First-principles data

the reaction HCOOH* → CHOH* + O* on Ru(10-15) precovered with 1.8 (EtCp) per nm² (1.69 nm² cell) was studied in r2SCAN+rVV10//rev-vdW-DF2 (remark: the same calculation in rev-vdW-DF2 missed its lab check on clean surfaces' barriers; the clean surface was searched harder than the layer; the clean surface's cell may differ in width), where its ΔΔE_TS (covered − clean, each vs. gas phase) equals 0.11 eV.
Rh(acac)(CO)<sub>2</sub>* → Rh(CH<sub>3</sub>C(O)CHC(CH<sub>2</sub>)O)(CO)<sub>2</sub>* + H* on Rh(211) with 7.9 preadsorbed NH per nm² (1.78 nm² cell, acac: acetylacetonate) was studied in RPBE//rev-vdW-DF2 (remark: it binds differently on the clean surface), where its ΔΔE_TS (covered − clean, each vs. gas phase) equals 2.94 eV.
Within optB88-vdW//rev-vdW-DF2, the reaction NH3* + Cl* → NH2* + HCl* on Mo(321) precovered with 7.2 Cl per nm² (1.11 nm² cell) (remark: the same calculation in rev-vdW-DF2 missed its lab check on clean surfaces' barriers; the barrier may be too high, as the path starts above the reactants' lowest state; the layer rearranges into a higher form than its reference, and a lower one may exist; it binds differently on the clean surface) is found to have a ΔΔE_TS (covered − clean, each vs. gas phase) of 0.54 eV.
the reaction HCOOH* → COOH* + H* on Ir(111) precovered with 1.9 (EtCp) per nm² (1.61 nm² cell) was studied in RPBE//rev-vdW-DF2 (remark: it binds differently on the clean surface; the clean surface's cell may differ in width), where its ΔΔE_TS (covered − clean, each vs. gas phase) equals 0.22 eV.
Within r2SCAN+rVV10//rev-vdW-DF2, the reaction Ru(chd)(CO)3* → Ru(chd)(CO)2* + CO* on Al-terminated RuAl(100) precovered with 22.3 Ru per nm² (1.61 nm² cell, chd: 1,3-cyclohexadiene) (remark: the same calculation in rev-vdW-DF2 missed its lab check on clean surfaces' barriers; the barrier may be too high, as the path starts above the reactants' lowest state; may include the slab's own magnetism; the search may have missed a lower arrangement of the layer; it binds differently on the clean surface) is found to have a ΔΔE_TS (covered − clean, each vs. gas phase) of -4.11 eV.
the elementary step MoOCl<sub>4</sub>* → MoCl<sub>4</sub>* + O* on tetragonal MoSi<sub>2</sub>(112) (Si termination) with N(CH<sub>3</sub>)<sub>2</sub> pre-adsorbed at 3.2 per nm² (1.24 nm² cell) was studied in RPBE//rev-vdW-DF2 (remark: only an estimate, as no saddle converged; the clean surface's value is doubtful), where its ΔΔE_TS (covered − clean, each vs. gas phase) equals 1.10 eV.